Computed values

- rhombohedral Zr₈S₁₃Cl (space group R3): r²SCAN D_calc 4.01 g/cm^3, formation energy ΔEcp relative to the most competing phases 9 meV per atom, energy of cohesion 5.72 eV atom⁻¹, total density of states (TDOS) at EF 0.36 per eV per atom